Crystal, System, Method, Remark, Energy of mixing from SnGeSe4 and SnGeTe4 as such sheets [meV/atom]
SnGeTe3Se, isolated sheet, PBE, doubtful: the cell and its end members may not have kept one structure, 20.26